{"formula": "Co2TeSeS2", "sg": "Pm", "case": "1 + 1 superlattice", "xc": "DFT-r2SCAN", "remark": "doubtful: the cells may be in different spin or electronic states, so their differences needn't come from the stated change", "mean bond length at the Te site for 4-fold coordination [Å]": 2.529}
{"formula": "MgZn₃Hg₂Te₂Se₄", "sg": "Cm, monoclinic", "xc": "DFT-HSE06", "mean bond length at the Te site for 4-fold coordination [Å]": 2.719}